monoclinic zirconium oxide in #14, $\mathrm{N_{O}}$–$\mathrm{Nb_{Zr}}$, charge -1, spin 1/2, on the O site with 4 Zr at a mean 2.21 Å, about C1 symmetry, nucleus: O with 3 Zr at 2.13 to 2.25 Å and 1 Nb at 2.28 Å, 2.28 Å from the atom with the most spin
functional: HSE06
smallest-magnitude principal value of the ¹⁷O hyperfine tensor: 0.94 MHz
intermediate-magnitude principal value of the ¹⁷O hyperfine tensor: 2.30 MHz
¹⁷O principal hyperfine coupling constant (largest in magnitude): -6.89 MHz
core-polarization contribution to the ¹⁷O isotropic hyperfine coupling constant: 0.97 MHz

alpha-aluminium oxide in #167, point defect $\mathrm{Os_{Al}}$, charge 0, spin 1/2, about C3 symmetry, nucleus: O with 3 Al at 1.82 to 1.96 Å and 1 Os at 2.02 Å, 2.02 Å from the atom with the most spin, mean of 3 alike
functional: HSE06
smallest-magnitude principal value of the ¹⁷O hyperfine tensor: 1.94 MHz
intermediate-magnitude principal value of the ¹⁷O hyperfine tensor: 3.44 MHz
¹⁷O principal hyperfine coupling constant (largest in magnitude): -13.1 MHz
core-polarization contribution to the ¹⁷O isotropic hyperfine coupling constant: 2.81 MHz